First-principles data

r2SCAN predicts that monoclinic Sc6GeAs2Te3 (C2/m) has a permittivity at 633 nm (ε1) of 7.3 and a permittivity at 633 nm (ε2) of 11. r2SCAN gives TiAl (Pmma) a largest spin moment within a sphere of 0.73 μB. r2SCAN gives rhombohedral Pd20Sb7 (R-3) an absorption of a small sphere in water (400 to 700 nm) of 21 μm²/μm³ and an absorption of a small sphere in water (700 to 1350 nm) of 5.7 μm²/μm³. r2SCAN with spin–orbit coupling gives LaAgSnTe3 (P21/m) a valence spin splitting of 0.00 meV, a valence spin splitting coefficient α of 0.00 eV Å, a conduction spin splitting of 0.00 meV and a conduction spin splitting coefficient α of 0.00 eV Å. r2SCAN gives trigonal Pa9O2N14 (P-3) a states at Fermi level with spin-orbit coupling of 0.43 per eV per atom. HSE06 predicts that triclinic C17H16N2O4S (P-1) has a calculated band gap of 2.79 eV. r2SCAN shifted to the HSE06 gap predicts that tungsten bronze Ba3TiNb4O15 has an onset of direct absorption at 1 per μm of 4.47 eV, a calculated onset above band gap of 0.64 eV, an onset of direct absorption at 10 per μm of 4.71 eV, a direct absorption at 589 nm of 0.00 per μm and an efficiency of an ideal solar cell 0.5 μm thick by direct absorption of 0.0 %. r2SCAN+U shifted to the HSE06 gap gives cubic Sr2CoTiO6 (Fm-3m) a refractive index at long wavelengths of 2.59, an electronic permittivity of 6.73, a refractive index at 589 nm of 3.02, an onset of direct absorption at 1 per μm of 2.38 eV, a calculated onset above band gap of 0.46 eV and an onset of direct absorption at 10 per μm of 2.56 eV. r2SCAN predicts that tetragonal UIrGa5 (P4/mmm) has a mean interband ε2 from 800 to 2500 nm of 38. r2SCAN+rVV10 gives tetragonal K5ZnO2Te (P4/mmm) a site moments (O) of 0.04 μB. HSE06 predicts that monoclinic C5H7NO5S (P21/c) has a calculated least direct gap of 6.21 eV and a calculated band gap with spin-orbit coupling of 6.10 eV. HSE06 gives cubic Ca2ZnPb (Fm-3m) a calculated band gap of 0.00 eV.